A neutral Ge antisite on the Se site (Ge_Se) (site 1 of 8) in ordered Sn0.5Ge0.5Se in Cm (48-atom supercell, referenced to the pure elements) was studied in SevenNet-l3i5 (machine-learned potential), where its formation energy equals 1.35 eV.
Within SevenNet-l3i5 (machine-learned potential), a neutral missing P atom (v_P) in AuAgK4P2 in C2/m (32-atom supercell, referenced to the pure elements) is found to have a formation energy of 1.86 eV.
Within SCAN, a neutral Sb vacancy (site 1 of 6) in In3Ga5Sb8 in Pmm2 (32-atom cell, from the pure elements) (remark: doubtful: it includes the strain energy of another functional's geometry) is found to have a formation energy of 2.88 eV.
A neutral missing Si atom (v_Si) (site 1 of 3) in Si9C in I-4 (supercell of 30 atoms, under silicon-rich conditions) was studied in LDA (remark: doubtful: it includes the strain energy of another functional's geometry), where its formation energy equals 3.28 eV.